First-principles data

At the DFT (PBEsol) level, rock salt SnP (remark: doubtful: it includes the strain energy of another functional's geometry) shows an energy relative to the I4mm structure of -13.87 meV/atom.
At the DFT (PBE) level, CaPbTi2O6 [Amm2] shows an energy relative to the I4mm structure of -19.85 meV/atom.